Crystal & Symmetry & Case & Method & Result \\
\hline
O3 Ru1 Sr1 & #186 & at 15 GPa & PBEsol & density of states within about 0.2 eV of the Fermi energy 0.663 states/eV per atom \\
CoNi3Sn2 & P-3m1 & -3.6% biaxial strain in the (0001) plane & r2SCAN+rVV10 & density of states within about 0.2 eV of the Fermi energy 0.629 states/eV per atom \\
Al1 Fe2 Ti1 & #123 & -0.75% biaxial strain in the (100) plane & HSE06 & density of states within about 0.2 eV of the Fermi energy 0.353 states/eV per atom; maximum atom-resolved spin moment 0.043 μB \\
Cu4 Mg1 Ta1 & #216 & +1.5% biaxial strain in the (001) plane, other dimensions held & SCAN+rVV10 & density of states within about 0.2 eV of the Fermi energy 0.617 states/eV per atom \\
Ca1 In4 Pd2 Si2 Sr1 & #5 & - & HSE06 & density of states within about 0.2 eV of the Fermi energy 0.217 states/eV per atom \\
Ge4 Pd3 Sr2 Zn1 & #115 & +0.5% uniaxial strain along [001] & WC & density of states within about 0.2 eV of the Fermi energy 0.454 states/eV per atom \\
Ir1 Y3 & #63 & at 6 GPa & PBEsol & density of states within about 0.2 eV of the Fermi energy 1.090 states/eV per atom \\
Au4 Ni1 & #139 & - & PBEsol & density of states within about 0.2 eV of the Fermi energy 0.497 states/eV per atom; G_Hill 32.93 GPa; isotropic Young's modulus in the Voigt–Reuss–Hill (VRH) scheme 93.16 GPa; Voigt-Reuss-Hill Poisson ratio ν_VRH 0.415; isotropic aggregate V_P 3.546 km/s; transverse elastic wave velocity in the polycrystal 1.354 km/s \\
CeCu2Si2 & I4/mmm & - & LDA & density of states within about 0.2 eV of the Fermi energy 1.302 states/eV per atom \\
Hf3 Sn1 & #223 & on the lattice of Nb3Sn & OFR2 & density of states within about 0.2 eV of the Fermi energy 1.042 states/eV per atom \\
Cu1 Pd2 Ta1 & #123 & on the lattice of TaAu2Cu & HSE06 & density of states within about 0.2 eV of the Fermi energy 0.402 states/eV per atom; avg. Fermi velocity v_F 7.186 10⁵ m/s \\
Ru3 Zn1 & #44 & - & r2SCAN & density of states within about 0.2 eV of the Fermi energy 0.950 states/eV per atom; avg. Fermi velocity v_F 3.144 10⁵ m/s \\